{"compound": "titanium tungsten carbide (Ti2WC3)", "space_group": "#194", "method": "DFT-r2SCAN", "volume per atom [Å^3/atom]": 10}
{"compound": "cadmium iridium telluride (CdIr2Te4)", "space_group": "#227", "method": "r2SCAN+rVV10", "ΔEf [eV/atom]": -0.3}
{"compound": "LiRaBr3", "space_group": "R-3c", "method": "r2SCAN+rVV10", "lowest optical phonon frequency at Γ [cm^-1]": 4, "maximum zone-center phonon frequency with LO-TO splitting [cm^-1]": 304, "average frequency ω_avg of the polar lattice vibrations [cm^-1]": 50}
{"compound": "otavite (cadmium carbonate)", "method": "DFT-r2SCAN", "hole effective mass in the heaviest direction [m_0]": 3.41, "separation ΔE between the top valence band and the next lower band at the hole band edge [eV]": 0.79, "minimum direct CB1–CB2 splitting near the CBM [eV]": 1.38, "minimum energy spacing between the highest and second-highest valence bands near the band edge [eV]": 0.31}